First-principles data

We ran r2SCAN on an Ag dopant on a Ni site in Y5NiPb3 [#193] (substitution level 1/4) and found that its substitution energy is 0.19 eV.

When a neutral Pd-site vacancy (next to 4 As) in Zr3Pd3NiAs4 [#6] (33-atom cell, chemical potentials of the pure elements) is calculated with TM (remark: doubtful: it includes the strain energy of another functional's geometry), the formation energy is 1.16 eV.